Simulation summary

crystal, space group, system, theory, V/N [Å³/atom]
orthorhombic Cu-Au-In compound CuAu5In2, "Pmm2, No. 25", +1% biaxial strain parallel to (010), PBEsol, 17.4